Simulation summary

Q: What does r2SCAN+rVV10 give for In(101) on top of CdF2(111) (remark: this method failed a lab check: a work of adhesion's change between two substrates)?
A: The work of interfacial separation per unit area is 0.54 J m⁻², the effective work of adhesion min(W_sep, 2γ_metal) is 0.54 J m⁻² and the contact angle is 88 deg.

Q: What does r2SCAN+rVV10 give for a Ba2PdF6(100)/SnTe(100) junction?
A: The interface separation energy is 0.74 J m⁻², the smallest cross-interface atomic separation is 2.20 angstrom and the interface dipole potential is 0.18 eV.

Q: What does r2SCAN+rVV10 give for La(111) on top of Al-terminated Ti2AlC(0001)?
A: The work of interfacial separation per unit area is 2.38 J m⁻², the effective work of adhesion min(W_sep, 2γ_metal) is 1.70 J m⁻², the contact angle is 0 deg and the interfacial spacing d is 2.54 angstrom.

Task: estimate the r2SCAN+rVV10 result for a CuGaSe2(101)/ZnGeAs2(101) junction, fit 2.
Answer: interface separation work (W_sep) 0.79 J m⁻², min. cross-interface atomic distance 2.40 angstrom and interface dipole energy -0.12 eV

Q: What does r2SCAN+rVV10 give for a BaNb4O6(001)/RuAs2(101) junction (remark: this method failed a lab check: work of separation)?
A: The interface separation energy is 1.33 J m⁻².

Q: What does r2SCAN+rVV10 give for Al(001) on top of corundum-type Al2O3(11−20) (remark: this method failed a lab check: a work of adhesion's change between two substrates)?
A: The work of interfacial separation per unit area is 1.40 J m⁻², the effective work of adhesion min(W_sep, 2γ_metal) is 1.40 J m⁻² and the contact angle is 80 deg.
When Al on Al2O3 is measured, the work of adhesion is 0.95 J/m² (liquid metal, sessile drop).

Task: estimate the r2SCAN+rVV10 result for a ScNiSb(110)/BaSe(100) junction.
Answer: interface separation energy 0.74 J m⁻², smallest cross-interface atomic separation 2.47 angstrom and interface dipole potential 1.80 eV

Q: What does r2SCAN+rVV10 give for a TaB2(0001)/PtS2(0001) junction (remark: this method failed a lab check: work of separation)?
A: The interface separation energy is 2.68 J m⁻².

Task: estimate the r2SCAN+rVV10 result for a hexagonal C(0001)/cubic CuI(110) junction (remark: this method failed a lab check: work of separation).
Answer: interface separation energy 0.22 J m⁻²

Q: What does r2SCAN+rVV10 give for a CuAl2(211)/CaF2(111) junction (remark: this method failed a lab check: work of separation)?
A: The interface separation energy is 0.49 J m⁻².

Task: estimate the r2SCAN+rVV10 result for a MoSi2(110)/AlAs(110) junction (remark: this method failed a lab check: work of separation).
Answer: interface separation energy 1.54 J m⁻²

Task: estimate the r2SCAN+rVV10 result for a ZnTe(110)/P2O5(100) junction.
Answer: interface separation energy 0.08 J m⁻², smallest cross-interface atomic separation 2.64 angstrom and interface dipole potential 0.05 eV